At the r²SCAN+U level, rhombohedral TcMnO3 (No. 161) shows a weak magnetisation μ0M of 4.8 mT.